Calculated properties

La2ZnSi (space group #11)
functional: r²SCAN
remark: the magnetic order is undecided
maximum local magnetic moment: 0.07 Bohr magnetons
saturation magnetization: 0.02 T
spin polarization ratio at the Fermi energy (absolute value): 39 %

Nb25S48 (space group #8)
functional: r2SCAN+rVV10
remark: the magnetic order is undecided
maximum local magnetic moment: 0.40 Bohr magnetons
saturation magnetization: 0.01 T
spin polarization ratio at the Fermi energy (absolute value): 1 %
energetic preference for ferromagnetism over the lowest-lying alternative ordering: -7 meV per magnetic atom